Computed values

hexagonal Nb5Ge3C in P63/mcm, (10-12) surface plane by r²SCAN => surface energy σ 2.2 J m⁻²
SmPd2Ge in Pnma, (101) surface by r²SCAN => surface energy σ 1.2 J m⁻²
tetragonal KAg2SbS4 in I-42m, (100) surface plane by r2SCAN+rVV10 => surface energy σ 0.3 J m⁻²
tetragonal Zn2AsI in I-42d, (110) surface plane by r²SCAN => surface energy σ 0.3 J m⁻²
SrCaYBiO6 in P-1, (001) surface by r²SCAN => surface energy σ 1.1 J m⁻²
ScMn4Ga4Al4 in I4/mmm, (101) surface by r²SCAN => surface energy σ 1.4 J m⁻²
tetragonal Ta4Ir5 in I4/mmm, (211) surface plane by r²SCAN => surface energy σ 2.9 J m⁻²
tetragonal AgCu2SbTe4 in I-42m, (105) surface plane by r2SCAN+rVV10 (remark: perhaps lowered by a distortion) => surface energy σ 0.5 J m⁻²
coesite (SiO2), (010) surface plane by r2SCAN+rVV10 => surface energy σ 1.7 J m⁻²; vs experimental value: SiO2 (amorphous): mean surface energy 0.259 J/m² (296 K, surface enthalpy, dried precipitated silica gel, heat of solution calorimetry)
NiTiTeO6 in P312, (0001) surface by r2SCAN+U (remark: may be polar) => surface energy σ 1.7 J m⁻²
D022 NbAl3, (112) surface plane by r2SCAN+rVV10 => surface energy σ 2.0 J m⁻²
ScAl7N8 in Cm, (021) surface by r2SCAN+rVV10 => surface energy σ 2.3 J m⁻²
hexagonal DyNiAl in P-62m, (20-21) surface plane, spin-unpolarized by r²SCAN => surface energy σ 1.5 J m⁻²
hexagonal YCdPb in P-62m, (11-21) surface plane by r²SCAN => surface energy σ 0.5 J m⁻²
tetragonal Ag2InGaS4 in I-4, (101) surface plane, another termination by r²SCAN => surface energy σ 0.5 J m⁻²
tetragonal Mg2MnPd6 in P42/mnm, (301) surface plane by r²SCAN => surface energy σ 1.4 J m⁻²
hexagonal Laves phase MgCo2, (10-12) surface plane by r²SCAN => surface energy σ 1.8 J m⁻²
orthorhombic Sc3BO6 in Cmc21, (221) surface plane by r²SCAN => surface energy σ 1.2 J m⁻²
ZrNi4Zn in F-43m, (110) surface, no spin by r²SCAN => surface energy σ 2.3 J m⁻²
cubic Mg3CdO4 in Pm-3m, (100) surface plane by r²SCAN => surface energy σ 0.8 J m⁻²
cubic In3AlSb4 in P-43m, (210) surface plane by r2SCAN+rVV10 => surface energy σ 0.7 J m⁻²
orthorhombic LaSbTe in Pnma, (102) surface plane by r2SCAN+rVV10 (remark: may be polar) => surface energy σ 0.8 J m⁻²
triclinic Bi2AlSe2BrCl4 in P-1, (102) surface plane by r2SCAN+rVV10 (remark: may be polar) => surface energy σ 0.3 J m⁻²
orthorhombic AsPO5 in P212121, (010) surface plane by r2SCAN+rVV10 => surface energy σ 0.9 J m⁻²